First-principles data

amorphous Ga-Zn oxide (Ga:Zn = 2:1), Zn atom (neighbours O at 1.89, 1.93 and 1.96 Å; nearest metal Zn at 2.90 Å; 2.07 Å from the defect) at an O vacancy (charge +1; the missing O was bonded to 2 Ga and 1 Zn; nearest metals Ga at 1.7 Å, Ga at 1.7 Å, Zn at 2.1 Å, Zn at 3.6 Å and Zn at 3.8 Å)
functional: HSE06 on r2SCAN geometries
remark: a learned potential made the glass; this form is never the stable one in HSE06
s contribution to the local spin moment in the PAW sphere: 0.000 electrons
α minus β p-electron population in the atom's PAW sphere: 0.008 electrons
d-orbital spin population in the atom's PAW sphere: 0.010 electrons

amorphous In-Ga-O with In:Ga = 1:5, In atom (neighbours O at 2.09, 2.12, 2.12, 2.20, 2.22 and 2.62 Å; nearest metal Ga at 2.93 Å; 3.94 Å from the defect) at an O vacancy with one H 3.3 Å away (charge 0; as H on metal; the missing O was bonded to 3 Ga; the metals nearest to the vacant site are Ga at 1.4 Å, Ga at 1.8 Å, Ga at 2.2 Å, Ga at 3.2 Å and Ga at 3.6 Å)
functional: HSE06 on r2SCAN geometries
remark: a learned potential made the glass; this form is never the stable one in HSE06
s contribution to the local spin moment in the PAW sphere: 0.001 electrons
α minus β p-electron population in the atom's PAW sphere: 0.000 electrons
d-orbital spin population in the atom's PAW sphere: 0.000 electrons

amorphous In-Ga-Zn-O (In:Ga:Zn = 4:1:1), In atom (neighbours O at 2.07, 2.08, 2.12, 2.24 and 2.34 Å; nearest metal Zn at 3.00 Å; 2.47 Å from the defect) at an O vacancy with one H 3.5 Å away (charge 0; as H on metal; the missing O was bonded to 2 In, 1 Ga and 1 Zn; the metals nearest to the vacant site are Zn at 1.9 Å, In at 1.9 Å, Zn at 2.7 Å, In at 2.7 Å and In at 3.5 Å)
functional: r2SCAN
remark: a learned potential made the glass; it may ionize in a larger cell; this form is never the stable one in HSE06
s contribution to the local spin moment in the PAW sphere: 0.002 electrons
α minus β p-electron population in the atom's PAW sphere: 0.002 electrons
d-orbital spin population in the atom's PAW sphere: 0.001 electrons

InGaZnO4 (amorphous, low density, 5.53 g/cm³), In atom (neighbours O at 2.01, 2.11, 2.16, 2.17 and 2.22 Å; nearest metal Ga at 2.93 Å; 5.87 Å from the defect) at an O vacancy holding one H (charge 0; as H on metal; the missing O was bonded to 1 In, 1 Ga and 1 Zn; nearest metals Ga at 1.7 Å, Zn at 2.2 Å, In at 2.3 Å, Ga at 2.8 Å and Ga at 3.3 Å)
functional: LAK on r2SCAN geometries
remark: a learned potential made the glass; it may ionize in a larger cell; this form is never the stable one in HSE06
s contribution to the local spin moment in the PAW sphere: 0.006 electrons
α minus β p-electron population in the atom's PAW sphere: 0.002 electrons
d-orbital spin population in the atom's PAW sphere: 0.001 electrons